Simulation summary

Calculations on ZrPt3S4Se4 (space group P2/m, no. 10) with rVV10 yield a ⟨d⟩ from the Zr site to its 6 NNs of 2.706 Å. With DFT-r2SCAN, we obtain for ordered Hf0.25Zr0.75O2 (space group C2/m, no. 12) a ⟨d⟩ from the Zr site to its 6 NNs of 2.107 Å.